Simulation summary

DD-RSH-CAM predicts that a substitutional cobalt atom in c-silicon (remark: this charge state isn't settled) has a nearest-neighbour Co–Si distance, charge state +1 of 2.41 Å, a cobalt displacement from the lattice site in the +1 charge state of 0.03 Å, a nearest-neighbour Co–Si distance, charge state 0 of 2.41 Å, a cobalt displacement from the lattice site in the 0 charge state of 0.01 Å, a nearest-neighbour Co–Si distance, charge state -1 of 2.37 Å and a cobalt displacement from the lattice site in the -1 charge state of 0.01 Å.